Simulation summary

| Compound | Symmetry | Functional | DOS near EF (about ±0.2 eV) [states/eV per atom] | Average band velocity magnitude at EF [10⁵ m/s] | Drude plasma energy ħω_p averaged over directions [eV] | Bare in-plane plasma frequency ωp,ab [eV] | c-axis Drude plasma frequency [eV] | ρ0λ averaged over transport directions [10⁻¹⁶ Ω m²] |
|---|---|---|---|---|---|---|---|---|
| intermetallic PtZn | P4/nmm | GGA-PBEsol | 0.395 | 6.699 | 6.299 | 6.938 | 4.769 | 9.563 |